Calculated properties

Substitutional Sr on the Pb site (SrPb) in antiferroelectric lead zirconium oxide (4h site, CN = 8 (O), d_avg = 2.73 Å) was studied in r²SCAN with HSE06 band edges (remark: may be too deep; such peaks were too low in GaN), where its emission peak if radiative (hole capture at charge -2) equals 2.76 eV.
Within PBE0-D3(BJ)//ωB97X-D3(BJ), gaseous Ta(NEt2)2⁻ (triplet, anion of: bis(diethylamido)tantalum) (remark: the singlet is spin-contaminated, so the true gap is probably about twice this; a ground state's spin is unsure) is found to have an electronic energy of the singlet relative to the triplet of 0.21 eV.
wurtzite Al₀.₇₅Sc₀.₂₅N doped with O (6.25% of anion sites), charge-compensated by cation vacancies (2.08% of cation sites) ((0001) film, εxx = εyy = 0%, single SQS cell (Al₃₅Sc₁₂N₄₅O₃)) was studied in r²SCAN+rVV10, where its volume per cation site equals 22.46 Å³, its c/a ratio equals 1.552, its mean internal parameter u equals 0.3931 and its mean in-plane stress (positive if tensile) equals 0.0 GPa.
the reactant complex of the gas-phase reaction Ru(EtCp)(dmpd) + Si(OH)(NH2)3 → Ru(OSi(NH2)3)(dmpd) + EtCpH (singlet; second reactant: a molecular model of a silanol on nitride; surface modeled: silicon nitride; EtCpH: 1-ethylcyclopentadiene, dmpd: 2,4-dimethylpentadienyl) was studied in ωB97M-V//ωB97X-D3(BJ) (remark: not checked against measurements), where its enthalpy at 298 K relative to the separated reactants equals -35.6 kJ/mol.
Within CCSD(T)//ωB97X-D3(BJ), the gas-phase dissociative ionization e⁻ + AlH3(NMe3) → AlH3 + NMe3⁺ + 2 e⁻ (remark: not checked against measurements) is found to have a thermochemical threshold energy at 0 K of 9.23 eV.
Within r2SCAN meta-GGA, substitutional N on the O site (NO) in polar orthorhombic hafnium dioxide [Pca2₁, orthorhombic] (most favourable atomic arrangement for each defect charge) (remark: the supercell may bias an open shell's anisotropy; not checked against measurements) is found to have a lowest principal value of the elastic dipole (positive if it expands the crystal) (charge 0) of -0.4 eV, a middle principal value of the elastic dipole (positive if it expands the crystal) (charge 0) of 3.6 eV and a highest principal value of the elastic dipole (positive if it expands the crystal) (charge 0) of 4.4 eV.
Within r2SCAN meta-GGA, an In atom (with a share of the trapped electrons; neighbours O at 2.13, 2.14 and 2.53 Å; nearest metal Ga at 2.77 Å; 3.12 Å from the defect) at interstitial H (charge -1; as a hydroxyl; nearest metals Ga at 2.4 Å, Zn at 2.5 Å, In at 3.1 Å, Ga at 3.4 Å and Zn at 3.6 Å) in low-density amorphous InGaZnO₄ (5.53 g/cm³) (remark: such values missed their lab check, which had only other elements; a learned potential made the glass; metals trap two of the electrons, and in HSE06 such forms are almost never as stable as charge +1; includes a lasting rearrangement of the glass) is found to have a quadrupole coupling C_Q of ¹¹⁵In of 380 MHz and a field-gradient asymmetry η of 0.65.
Within rev-vdW-DF2, S adsorbed on Rh(111) (1.8 S/nm², most stable site) (remark: this method missed its lab check on pure metals) is found to have an adsorption energy (S taken from gaseous H2S minus H2, negative if exothermic) of -2.43 eV.
Within HISS, oxygen vacancy (V_O) in the vicinity of the Al₂O₃/GaN(0001) interface (1.1 Å inside the a-Al₂O₃ layer, measured from interface 2 with the N-face (0001̄) of GaN, site bonded to 3 Al atoms) (remark: one site in one model; the defect moves or rebonds away from this site; the same calculation in HSE06 missed its lab check) is found to have a transition level above valence band of GaN (+1/0) of 1.74 eV.
(Mg, Si) co-doped layered hexagonal AlN with 25% Mg and 25% Si on the cation sites, layers held flat (relaxed lattice parameters and positions (zero stress), one Al₂₄Mg₁₂Si₁₂N₄₈ SQS, no configurational averaging) was studied in r2SCAN meta-GGA (remark: not checked against measurements), where its lattice constant a equals 3.309 Å and its lattice constant c equals 4.166 Å.
F on O's site next to N on O's site in beta-Ga2O3 [C2/m] (charge +1, spin 1/2, on the O site with 3 Ga at a mean 1.91 Å and the O site with 3 Ga at a mean 1.87 Å, about C1 symmetry, nucleus: N with 3 Ga at 1.89 to 1.93 Å, part of the defect and with the most spin) was studied in HSE06 hybrid DFT, where its isotropic ¹⁴N hyperfine coupling a equals 34.1 MHz, its axial ¹⁴N hyperfine coupling b (A∥ = a + 2b) equals 41.6 MHz, its quadrupole coupling eQVzz/h of ¹⁴N equals 4.15 MHz, its field-gradient asymmetry η equals 0.17, its net spin on the atom (in its Voronoi cell) equals 0.887 electrons and its net s spin on the atom (in its PAW sphere) equals 0.023 electrons.
CH₃CH(ads) → CH₂CH(ads) + H(ads) on the W(110) surface was studied in r²SCAN+rVV10//rev-vdW-DF2 (remark: the same calculation in rev-vdW-DF2 missed its lab check), where its activation barrier from the adsorbed reactant equals 0.18 eV.
Within PBEsol on HSE06 geometries, Se at a substitutional site (SeSi) in elemental silicon (charge +1, spin 1/2, about Td symmetry, nucleus: Se with 4 Si at 2.51 to 2.54 Å, part of the defect, 2.51 Å from the atom with the most spin) is found to have a net spin on the atom (in its Voronoi cell) of 0.039 electrons.
Within rev-vdW-DF2//r²SCAN+rVV10, the etch step *CuCl + *Cl → CuCl2(g) (the Cu is an adatom, and takes Cl from the terrace) on Cu(111) whose terrace holds 1.1 Cl atoms per nm² (surface area of 0.88 nm² per cell) (remark: not checked against measurements; a higher saddle may lie on the way; the saddle may be that of another motion) is found to have an activation barrier of 0.19 eV and a reverse barrier (from the adsorbed products) of 0.36 eV.
the aqueous cleavage of the Si-N bond of Si(NH2)3-N(CH3)SiH3 (a cluster model of SiCN) by HF with H3O⁺ (3 further explicit waters, etchant at 1 mol/L, its parts already together, associative path) was studied in LC-ωPBE-D3(BJ)/SMD//B3LYP-D4 (remark: this method missed its lab check; in ωB97M-V/SMD it lies below a neighboring minimum, so is no barrier from that side), where its Gibbs energy of the fourth transition state relative to the separated reactants (H transfer, 25 °C) equals -132.3 kJ/mol.
Within G0W0 from r²SCAN + r²SCAN relaxation energies, substitutional Zn on the Ta site (ZnTa) in orthorhombic SBT [Cmc2₁, orthorhombic] (remark: a charge may not be stable; the host's gap is unsure; the carriers probably lie mostly on the host's atoms; not converged with the cell's size; not checked against measurements) is found to have a transition level above valence band (+2/+1) of 0.64 eV and a transition level above valence band (+1/0) of 0.98 eV.